Calculated properties

According to r2SCAN+rVV10, the reaction Si-CH3 + HF → Si-F + CH4 of one molecule with one Si-CH3 bond in porous organosilicate glass (SiCOH) with two methyl groups to three Si (modelled as Si27C18O45H54) (at one 1.84 Å bond picked as typical, with the attacked Si bonded to 3 O and 1 C, and the leaving C to 3 H and 1 Si at angles of 110°, 111° and 112° to the bond, with the molecule beside it, before it reacts) (remark: the glass is a bond-switching model) has a net charge on the attacked Si by Bader partitioning of 3.16 e, a Bader charge of the leaving carbon of -0.71 e, a Bader charge on the F atom of the molecule of -0.81 e and an AIM charge on the hydrogen atom being transferred of 0.77 e.
At the r2SCAN+rVV10 level, the reaction Si-N + HBr → Si-Br + H-N of one molecule with one Si-N bond in Si<sub>2</sub>N<sub>2</sub>O (amorphous) (at one 1.87 Å bond picked for a low product, with the attacked Si bonded to 1 O and 3 N, and the leaving N to 3 Si at angles of 89° and 153° to the bond, before the molecule comes) (remark: a learned potential made the glass) shows a net charge on the attacked Si by Bader partitioning of 3.10 e and a Bader charge of the leaving nitrogen of -2.27 e.